Au2In (space group Cmc21), (100) surface, 8.8 Å film by r2SCAN-L (remark: doubtful: the cells may differ in a second way, such as a distortion that only some of them made, so their differences needn't come from the stated change) → density of states N(E) averaged over approximately EF ± 0.2 eV 0.396 states/eV per atom
Zr6Sc2Si (space group Immm, orthorhombic) by optB88-vdW (remark: doubtful: it includes the strain energy of another functional's geometry) → enthalpy of formation -0.15 eV per atom
CaAu6Ge2 (space group P4/mmm), Pd substituting for Au (12-fold site), 1 in 24 by DFT (r2SCAN) → density of states N(E) averaged over approximately EF ± 0.4 eV 0.295 states/eV per atom
CaIrIn4(001) slab (space group Pmma, orthorhombic), 22.3 Å thin film by DFT (r2SCAN) → surface energy per unit area 0.94 J/m2